{"compound": "bare NiAl(110) surface", "system": "surface Al atom (bonded to 6 Ni and 2 Al, and to N of the adsorbate; 0.4 Å above the adsorbate-free surface's top heavy atom; one of 2 alike) beside intact adsorbed Hf(NMe2)4, coverage 1.08 per nm²", "method": "r2SCAN ΔSCF on r2SCAN+rVV10 geometries", "remark": "its lab check passed, but had no case like this", "E_B(Al 2p3/2) − E_B(substrate Al 2p3/2) [eV]": 0.20, "initial-state component of the Al 2p3/2 binding energy shift with respect to the substrate line [eV]": 0.25, "final-state relaxation term in BE(Al 2p3/2) − BE(substrate Al 2p3/2) [eV]": -0.05}
{"compound": "amorphous Al2O3 with 7.2 OH groups/nm²", "system": "B atom (bonded to 3 F, and to O of the surface) of intact adsorbed BF3, coverage 0.90 per nm²", "method": "r2SCAN ΔSCF on r2SCAN+rVV10 geometries", "remark": "not checked against measurements; one small patch, and a learned potential made the glass; the surface is metastable, as it has a lower form; a bond of the surface opens", "B 1s BE shift from B with 3 bonded F neighbors in BF3 vapor [eV]": -3.22, "B 1s initial-state shift vs. B bound to 3 F in BF3(g) [eV]": -1.27, "B 1s final-state shift (screening part only) vs. B bonded to 3 F in BF3(g) [eV]": -1.95}
{"compound": "PbTiO3(001) thin-film capacitor (polar tetragonal P4mm phase) with Rh-terminated RhAl(001) electrodes at zero bias (short circuit)", "system": "17 cation planes thick, ending in PbO, CsCl-type RhAl strained to fit the film, abrupt single-domain model, planes counted from the interface that the polarization points away from", "method": "r2SCAN+rVV10", "remark": "not checked against measurements; the electrode is strained by up to 7.8%", "electronic density of states D(E_F) in cation layer 1 [per eV per cation]": 0.15, "electronic density of states D(E_F) in cation layer 2 [per eV per cation]": 0.050, "electronic density of states D(E_F) in cation layer 3 [per eV per cation]": 0.0062, "electronic density of states D(E_F) in cation layer 4 [per eV per cation]": 0.0021, "electronic density of states D(E_F) in cation layer 5 [per eV per cation]": 0.00019, "electronic density of states D(E_F) in cation layer 6 [per eV per cation]": 8.7e-05}
{"compound": "amorphous In-Ga-Zn-O (In:Ga:Zn = 2:1:1)", "system": "Ga atom (bonded to 5 O; 3.37 Å from the defect) at an O vacancy holding one H (charge -1; as H on metal; the missing O was bonded to 1 Ga and 2 Zn; nearest metals Zn at 1.6 Å, Ga at 1.6 Å, Zn at 2.2 Å, Zn at 2.6 Å and In at 3.3 Å)", "method": "LAK on r2SCAN geometries", "remark": "such values missed their lab check; a learned potential made the glass; the structure isn't a minimum in HSE06; it may ionize in a larger cell; metals trap two of the electrons, and in HSE06 such forms are almost never as stable as charge +1", "⁷¹Ga quadrupolar coupling constant C_Q [MHz]": 14.2}
{"compound": "a 3-atom W cluster on Ru(0001), with a quarter layer of O in hcp hollows (2×2)", "system": "lowest form found, including any reaction with the surface", "method": "DFT (PBEsol)", "remark": "the same calculation in r2SCAN+rVV10 missed its lab check; it reacts with the surface, and a lower structure may well be missing", "energy gain per atom on clustering of isolated adatoms (positive if clustering is favorable) [eV]": 0.96, "E_form per atom (vs. bulk metal) [eV]": -0.19, "cohesive energy per atom of the adsorbed cluster, including its bonding to the surface, vs. free atoms (positive = bound) [eV]": 9.34}
{"compound": "AlN(10-10) slab with a single H adsorbed on every top-layer N and a single NH2 on every top-layer Al", "system": "band of the symmetric N-H stretch of weakly hydrogen-bonded NH2 bonded to Al (3 modes per cell) at the reacting site before the step N-H* + Hf(NEtMe)4 → N-Hf(NEtMe)3* + HNEtMe, 0.9 nm² cell", "method": "r2SCAN+rVV10", "remark": "rough for a hydrogen-bonded group", "anharmonic wavenumber estimated from a Morse potential [cm⁻¹]": 3282}
{"compound": "amorphous HfO2 with 6.7 OH/nm²", "system": "reaction O-H* + Hf(NMe2)4 → O-Hf(NMe2)3* + HNMe2 (Hf(NMe2)4 = tetrakis(dimethylamido)hafnium) at a full inhibitor layer of butanethiol (bound by BuSH + OH* → C4H9S* + H2O; 3.3 per nm²), less one molecule per cell,, 1.19 nm² cell, gas at 10 Pa", "method": "transition-state theory on ωB97M-V//r2SCAN+rVV10", "remark": "not checked against measurements; an unconfirmed saddle; one patch of a glass that a learned potential made; with estimated vibrations", "log10 of the back-reaction rate constant in s⁻¹ at 250 °C": 7.1, "log10 of the reactive sticking coefficient at 250 °C": 0.0}
{"compound": "β-silicon nitride", "space_group": "P63/m", "system": "Au at an interstitial site (Au(i)), in its lowest form at each charge", "method": "DFT (r2SCAN)", "remark": "not checked against measurements", "relaxation volume (charge state +1, electron reservoir at the VBM) [Å^3]": 4.9, "relaxation volume in charge state +1 with the Fermi level at the conduction band minimum [Å^3]": 7.2, "strain derivative of the defect formation energy, dE_f/dε, for biaxial tension in the (001) plane, q = +1, E_F at the VBM [meV/%]": -174, "∂E_form/∂ε for [100] uniaxial loading with free lateral relaxation, tensile strain positive, charge +1, Fermi energy at the VBM [meV/%]": -50}
{"compound": "antiparallel bilayer of GaSe-type AlS on H-MoTe2 in AbA AccA stacking", "system": "sites lettered from the bottom, anions in capitals, strained to a common lattice", "method": "HSE06-D3(BJ) on r2SCAN+rVV10 geometries", "remark": "not checked against measurements; sensitive to the layer spacing, which this method didn't relax", "energy relative to AbA BaaB stacking [meV per unit cell]": 109.61}
{"compound": "silicon", "system": "complex formed by a substitutional Au dopant and a substitutional C dopant (AuSi–CSi), charge -1, C3v symmetry, atom: the defect's C, with 3 Si and 1 Au as neighbours", "method": "DFT (r2SCAN)", "largest wavenumber from the one-atom partial Hessian (rest of the lattice frozen) [cm⁻¹]": 624, "Einstein-oscillator wavenumber ν̃_E for one atom vibrating along its second-stiffest axis in an otherwise rigid lattice [cm⁻¹]": 623, "lowest vibrational wavenumber from the single-atom partial Hessian (all other atoms frozen) [cm⁻¹]": 456}
{"compound": "amorphous InGaZnO4", "system": "O atom (bonded to 4 In at 2.14 to 2.40 Å), defect-free, quenched sample 8", "method": "HSE06 on r2SCAN geometries", "remark": "such values missed their lab check; a learned potential made the glass", "NQCC C_Q for ¹⁷O [MHz]": -1.95}
{"compound": "amorphous In-Ga mixed oxide with a molar In-to-Ga ratio of 1:5", "system": "O atom (bonded to 1 In and 2 Ga; 3.12 Å from the defect) at interstitial H (charge -1; as a hydroxyl; nearest metals Ga at 2.5 Å, Ga at 2.5 Å, Ga at 2.7 Å, Ga at 3.0 Å and Ga at 3.1 Å)", "method": "DFT (r2SCAN)", "remark": "not checked against measurements; a learned potential made the glass; metals trap two of the electrons, and in HSE06 such forms are almost never as stable as charge +1; includes a lasting rearrangement of the glass; without the cell's charged background, about 0.2 eV higher per unit of positive charge; with the core hole its sign may differ", "initial-state chemical shift of the O 1s binding energy from its mean in the defect-free film [eV]": -0.19, "initial-state oxygen 1s core-electron binding energy minus that of the same atom without the defect [eV]": -0.28}